Computed values

Experimentally, USb2 (P4/nmm) has an ordered moment of 1.9 μB (ZrSiS type, for U). USb$_2$ in P4/nmm, tetragonal was studied in PBEsol+U, where its N(E) within ~0.4 eV of E$_F$ equals 2.151 states/eV per atom and its maximum site-projected spin moment equals 1.812 Bohr magnetons.